DFT results

(Mg, Ta)-codoped w-AlN with Mg on 25% and Ta on 12.5% of cation sites, (0001) film, -1% biaxial strain, one Al30Mg12Ta6N48 SQS, lowest-barrier unconstrained switching path found, 48 f.u.; DFT-r2SCAN (remark: not checked against measurements); ferroelectric switching barrier: 61.6 meV per formula unit
freestanding Hf0.5Zr0.5O2 membrane with (101) faces and 5 cation layers, derived from the tetragonal P42/nmc polymorph, orientation given for a 3.6 Å × 3.6 Å × 5.2 Å cell, alternating hafnium and zirconium planes, biaxial strain ε = +1.5%, bare surfaces; r2SCAN+rVV10 (remark: not checked against measurements; it may have no barrier to the lower form; only metastable); average bond length of 2-fold coordinated O at the positive polar surface: 2.04 Å; mean Bader charge of 2-coordinate oxygen at the positively polarised face: -1.29 e; average bond length of 3-fold coordinated O at the positive polar surface: 2.16 Å; mean Bader charge of 3-coordinate oxygen at the positively polarised face: -1.34 e; average bond length of 4-fold coordinated O at the positive polar surface: 2.22 Å; mean Bader charge of 4-coordinate oxygen at the positively polarised face: -1.34 e
the gas-phase reaction Bi(OtBu)3 + HF → BiF(OtBu)2 + tBuOH; PBE0-D3(BJ) (remark: not checked against measurements); ΔH(298 K) of reaction: -41.0 kJ mol⁻¹; entropy change of the reaction at 298 K and 1 bar: 44 J/(mol K)
clean W(110), tris(dimethylamino)silane adsorbed on a full inhibitor layer of aniline (bound by aniline → C6H6N* + ½ H2; 2.0 per nm²), less one molecule per cell,, surface cell area 1.48 nm², p = 10 Pa; transition-state theory on rev-vdW-DF2//r2SCAN+rVV10 (remark: not checked against measurements; with estimated vibrations); common logarithm of the fraction of sites occupied by the intact molecule at equilibrium at 250 °C, disregarding reactions: -3.7